{"compound": "β-Si3N4(0001) with 6.0 OH and 6.0 NH per nm², after adsorbing 2.7 HCl per nm²", "system": "1.50 nm² cell", "method": "r²SCAN+rVV10", "remark": "a rebuilt layer, which a real surface needn't reach; from a provisional projection; the starting surface has a lower form", "mean ICOHP of the intact back bonds to Si before the modification (surface N bonded to 1 H of the added atoms) [eV]": -8.25, "mean ICOHP of the intact back bonds to Si after the modification (surface N bonded to 1 H of the added atoms) [eV]": -8.70}